K2CuRhCl6 (space group R-3), temperature: 600, doping: 20; a relaxation time of 10 fs in r2SCAN; maximum n-type power factor at 600 K (τ = 10 fs) 30.5 μW/(cm K²); p-type PF_max (600 K, τ = 10 fs) 54.9 μW/(cm K²)